## Zr6NbBi (space group Amm2)
r²SCAN results
crystallographic density D_x: 7.779 g/cm³
mean nearest-neighbour (NN) spacing: 2.989 Å
lattice constant a: 5.010 Å
b lattice parameter: 6.969 Å
unit-cell edge length c: 10.39 Å
mean separation ⟨d⟩ between zirconium and its 10 closest neighbors: 3.151 Å

## ordered Mg0.5Cd0.5Sn4Te5 (space group P4/m)
r²SCAN results
crystallographic density D_x: 6.253 g/cm³
mean nearest-neighbour (NN) spacing: 3.085 Å
lattice constant a: 9.960 Å
unit-cell edge length c: 6.324 Å
mean separation ⟨d⟩ between cadmium and its 6 closest neighbors: 3.102 Å
mean separation ⟨d⟩ between magnesium and its 6 closest neighbors: 3.060 Å

## YBiO2Se (space group Cmcm)
HSE06 results
crystallographic density D_x: 7.604 g/cm³
mean nearest-neighbour (NN) spacing: 2.458 Å
lattice constant a: 5.442 Å
b lattice parameter: 12.07 Å
unit-cell edge length c: 5.435 Å
mean separation ⟨d⟩ between bismuth and its 4 closest neighbors: 2.266 Å

## TiNi5 (space group Cmmm)
r²SCAN results
crystallographic density D_x: 8.533 g/cm³
mean nearest-neighbour (NN) spacing: 2.471 Å
mean separation ⟨d⟩ between titanium and its 12 closest neighbors: 2.512 Å

## US2Cl2 (space group R-3m)
r²SCAN+D3(BJ) results
crystallographic density D_x: 4.502 g/cm³
mean nearest-neighbour (NN) spacing: 2.518 Å
average distance from S to the nearest atom: 2.273 Å

## TaGaOBr2Cl2 (space group P1)
rev-vdW-DF2 results
crystallographic density D_x: 4.775 g/cm³
mean nearest-neighbour (NN) spacing: 2.404 Å
lattice constant a: 6.707 Å
b lattice parameter: 7.739 Å
unit-cell edge length c: 8.218 Å
average distance from Cl to the nearest atom: 2.401 Å

## Y4NiRu3Ga (space group Cm)
r²SCAN results
crystallographic density D_x: 7.141 g/cm³
mean nearest-neighbour (NN) spacing: 2.669 Å
lattice constant a: 10.40 Å
b lattice parameter: 4.068 Å
unit-cell edge length c: 9.250 Å
interaxial angle β in the conventional cell: 110.7 deg

## ordered Hf0.5Ti0.5Ga2Al3 (space group I-42m)
r²SCAN results
crystallographic density D_x: 5.356 g/cm³
mean nearest-neighbour (NN) spacing: 2.608 Å
lattice constant a: 5.629 Å
unit-cell edge length c: 13.05 Å
mean separation ⟨d⟩ between hafnium and its 12 closest neighbors: 2.831 Å
mean separation ⟨d⟩ between titanium and its 12 closest neighbors: 2.810 Å

## AuCNS (space group C2/c)
r²SCAN results
crystallographic density D_x: 5.426 g/cm³
mean nearest-neighbour (NN) spacing: 1.493 Å
lattice constant a: 8.725 Å
b lattice parameter: 8.687 Å
unit-cell edge length c: 8.354 Å
interaxial angle β in the conventional cell: 99.57 deg

## Nb6MoW (space group Cmmm)
r²SCAN results
crystallographic density D_x: 10.04 g/cm³
mean nearest-neighbour (NN) spacing: 2.817 Å
mean separation ⟨d⟩ between molybdenum and its 8 closest neighbors: 2.820 Å
mean separation ⟨d⟩ between tungsten and its 8 closest neighbors: 2.825 Å

## Sn7Si5 (space group Cm)
PBEsol results
crystallographic density D_x: 4.412 g/cm³
mean nearest-neighbour (NN) spacing: 2.547 Å
lattice constant a: 11.91 Å
b lattice parameter: 4.292 Å
unit-cell edge length c: 14.30 Å
interaxial angle β in the conventional cell: 90.09 deg

## BiSbSeTe2 (space group P2/m)
HSE06+D3 results
crystallographic density D_x: 7.002 g/cm³
mean nearest-neighbour (NN) spacing: 2.985 Å
lattice constant a: 7.344 Å
b lattice parameter: 4.231 Å
unit-cell edge length c: 10.45 Å
interaxial angle β in the conventional cell: 103.6 deg